DFT results

Al1 Ge4 Hf2 (#115), Mn on the Hf site (Mn<sub>Hf</sub>), on 1 of 8 sublattice sites / r2SCAN / energy of substitution: 2.34 eV
Al1 Au1 Nb1 (#187), (11-20) facet, thickness t = 6.6 Å / PBEsol (remark: doubtful: the smearing may have much effect on the result) / WF: 4.69 eV
Co4 Ga1 Mn3 (#139) / PBEsol+DMFT / largest lasting magnetic moment of any d shell in the paramagnetic regime: 3.379 Bohr magnetons / maximum short-time (τ = 0) d-shell moment: 3.572 Bohr magnetons
Hf5 Si3 (#193), Sc on the Hf site (Sc<sub>Hf</sub>) (15-fold site), doped with 10% scandium / HSE06 / electronic DOS in a window of about ±0.4 eV centered on the Fermi energy: 0.361 states/eV per atom
Ge1 Nb2 Ta3 (#65) / r2SCAN / enthalpy of formation: -0.14 eV/atom
LiNbO<sub>3</sub> (lithium niobate) (#6), P on the O site (P<sub>O</sub>) (2-fold site), on 1 of 18 sublattice sites / PBEsol+SOC / total magnetization of the cell: 1 Bohr magnetons / highest spin magnetic moment among all atomic sites: 0.306 Bohr magnetons / magnitude of the largest atomic orbital magnetic moment: 0.003 Bohr magnetons
Ga1 O6 Sc3 (#148), Zn on the Ga site (Zn<sub>Ga</sub>) (site 1 of 2), on 1 of 4 sublattice sites / r2SCAN+rVV10 / total magnetization of the cell: 1 Bohr magnetons / highest spin magnetic moment among all atomic sites: 0.156 Bohr magnetons
Hf3S4Te2 (C2/m), sheet, 2 layers / r2SCAN+D3(BJ) / electronic DOS in a window of about ±0.2 eV centered on the Fermi energy: 0.097 states/eV per atom